First-principles data

When ClHOSr(10-13) surface (P63mc) is calculated with r²SCAN, the surface energy σ is 0.5 J m-2.